Within ωB97M-V/SMD//B3LYP-D4, Si–O bond cleavage in Si(OSiH₃)F₂-OSiH₃ (SiO₂ cluster model) by HF with acetic acid in aqueous solution (associative route in 1 M pre-associated etchant with 3 extra explicit solvent waters) (remark: this method missed its lab check; in ωB97M-V/SMD it lies below a neighboring minimum, so is no barrier from that side) is found to have a ΔG(TS2, Si–O cleavage + H transfer) vs. separated reactants at 25 °C of 34.3 kJ mol⁻¹.
Within r²SCAN-D4/SMD//B3LYP-D4, the aqueous cleavage of the Si-F bond of Si(OSiH3)3-F (a cluster model of fluorinated SiO2) by water (helped by NH4⁺) (associative pathway, 3 additional explicit waters, etchant concentration 1 mol/L) (remark: this method missed its lab check; in ωB97M-V/SMD it lies below a neighboring minimum, so is no barrier from that side) is found to have a relative free energy of the second transition structure (H transfer) at 25 °C, with the sum of the isolated reactants set to zero of 48.4 kJ mol⁻¹.